formula & space group & system & method & mean atomic volume [Å³/atom] \\
\hline
CaFe4O8Zn & R3m & under uniaxial strain of -1.5% in the [1-100] direction & PBE & 11.3 \\